Compound	System	Functional	Remark	Result
α-cristobalite SiO₂(101) surface with 4.9 single silanols/nm²	etch step (*O)2(*S)SiF + HCl(g) → (*O)2SiClF + *SH (HCl breaking the Si-S back bond; S in place of one of the site's O neighbours), 1.63 nm² cell	r²SCAN+rVV10	charges from the smooth valence density	total Bader charge of the atoms that came from the gas (at the transition state) -0.54 e; total Bader charge of the atoms that came from the gas (with the products adsorbed) -0.76 e
(0001) surface of β-Si₃N₄ terminated by NH₂ (6.0 nm⁻²) and NH (6.0 nm⁻²)	etch step (*N)2(*NH)SiBr + HF(g) → (*N)2SiBrF···*NH2 (HF adding across the Si-N back bond (to *NH)), 1.50 nm² cell	r²SCAN+rVV10	charges from the smooth valence density	total Bader charge of the atoms that came from the gas (at the transition state) -0.24 e